| Formula | System | Method | Remark | Reactive adsorption energy from the gas (negative if exothermic) [eV] |
|---|---|---|---|---|
| Hf(OiPr)4 adsorbed on amorphous SiO2 with 4.1 OH per nm² | coverage 0.34 per nm², reacted: split into HfC9H21O3 (on O) and C3H7O (on Si), 1 Hf-O bond opened | rev-vdW-DF2//r²SCAN+rVV10 | the same calculation in r2SCAN+rVV10 missed its lab check; one small patch, and a learned potential made the glass; counts from the monomer, though the vapour can be largely dimers; the surface is metastable, as it has a lower form; other products may be lower | -1.57 |
| SiCl4 on alpha-Al2O3(1-102) bearing 4.1 singly coordinated OH and 4.1 bridging OH per nm² | coverage 0.82 per nm², reacted: split into SiCl3 (on O) and Cl (on Al), 1 Si-Cl bond opened | HSE06-D3//r²SCAN+rVV10 | not checked against measurements; other products may be lower | -2.01 |
| 3-hexyne adsorbed on Si(100)-(2×1), with one H on each dimer atom | coverage 0.85 per nm², reacted: 2 of its C on 1 Si, inserted into a surface bond, and in the surface 1 Si-Si bond opened | r²SCAN+rVV10 | not checked against measurements; other products may be lower | -1.90 |
| ClF3-adsorbed hydroxylated m-HfO2 (-111) surface, 2.3 bridging and 2.3 terminal OH groups/nm² | coverage 0.76 per nm², reacted: split into F2Cl (on Hf) and F (on Hf), 1 Cl-F bond opened | RPBE-D3//r²SCAN+rVV10 | not checked against measurements; other products may be lower | -2.41 |
| ZnMe2 adsorbed on bare Ir(111) | coverage 0.98 per nm², reacted: split into ZnCH3 (on Ir) and CH3 (on Ir), 1 Zn-C bond opened | rev-vdW-DF2 | the same calculation in r2SCAN+rVV10 missed its lab check | -2.06 |
| Si(CH3)3Cl(ads) on clean Ru(0001) | coverage 0.99 per nm², reacted: split into SiC3H9 (on Ru) and Cl (on Ru), 1 Si-Cl bond opened | vdW-DF2 | the same calculation in r2SCAN+rVV10 missed its lab check; other products may be lower | -1.00 |
| Al(NMe2)3 adsorbed on Si0.5Ge0.5(100)-(2×1), with one H on each dimer atom | coverage 0.82 per nm², reacted: 1 of its N on 1 Si, its Al on 1 Ge, inserted into a surface bond, and in the surface 1 Ge-Si bond opened | ωB97M-V//r²SCAN+rVV10 | not checked against measurements; one random arrangement of the alloy; counts from the monomer, though the vapour can be largely dimers; other products may be lower | -1.18 |